Compound	Functional	ΔE relative to Amm2 [meV per atom]
cubic barium metatitanate	SevenNet-l3i5+D3(BJ) (machine-learned potential)	5.96